Simulation summary

| Formula | Symmetry | Theory | G [GPa] | E-modulus [GPa] |
|---|---|---|---|---|
| ThPa3NbV4Si3O28 | #1 | r²SCAN | 24 | 65 |
| Hf2N2Te | #71 | r²SCAN | 59 | 152 |